Bi on Ru's site in amorphous Ru37Ta37N26, mean over sites by DFT-r2SCAN (remark: a learned potential made the glass) → Q_B(Bi) -0.12 e, atomic volume of Bi from Bader analysis 20.2 Å³, local magnetic moment of Bi 0 μ_B, nearest-neighbor distance of Bi 2.68 Å
Nb4N3 [I4/mmm, No. 139], vacancy-mediated migration of Bi, on Nb's site, paired with a vacancy of Nb by DFT-r2SCAN → Bader charge on Bi in the most stable configuration -0.19 e, m_Bi, lowest-energy state 0 μ_B, relaxation volume in the lowest-energy state 2.7 Å³, d_min(Bi-Nb) in the lowest-energy configuration 2.77 Å, d_min(Bi-N) in the lowest-energy configuration 2.87 Å
TaC [Fm-3m, No. 225], vacancy-mediated migration of Bi, on C's site, paired with a vacancy of C by DFT-r2SCAN → Bader atomic charge of bismuth in the transition-state configuration -0.73 e, μ(Bi) at the transition state 0 μ_B, relaxation volume at the saddle point 29.6 Å³, nearest bismuth-tantalum distance at the transition state 2.52 Å, nearest bismuth-carbon distance at the transition state 2.74 Å
MoC [P-6m2, No. 187], vacancy-mediated migration of Bi, on C's site, paired with a vacancy of C by DFT-r2SCAN → Bader atomic charge of bismuth in the transition-state configuration -0.22 e, μ(Bi) at the transition state 0 μ_B, relaxation volume at the saddle point 24.1 Å³, nearest bismuth-carbon distance at the transition state 2.35 Å, nearest bismuth-molybdenum distance at the transition state 2.37 Å
Bi atom occupying an Ti site in amorphous Ti42Si8N50, mean over sites by DFT-r2SCAN (remark: a learned potential made the glass) → Q_B(Bi) 0.73 e, atomic volume of Bi from Bader analysis 21.5 Å³, local magnetic moment of Bi 0 μ_B, nearest-neighbor distance of Bi 2.27 Å